Calculated properties

According to mBEEF, the L10 TaIr (110) surface (10.1 Å film) has a calculated VBM–CBM gap of 0.00 eV. At the r2SCAN level, a substitutional Li impurity at the Cu site (Li_Cu) in orthorhombic CuSiO3 in #51 (1 in 8) (remark: not the ground state; doubtful: it includes the strain energy of another functional's geometry) shows a substitution energy of -1.71 eV.